Crystal	Space group	Functional	Mean distance from the Cr site to its 8 nearest neighbours [Å]
Nb10Cr	C2/m	r2SCAN	2.767
Cr2W5	C2/m, monoclinic	r2SCAN	2.654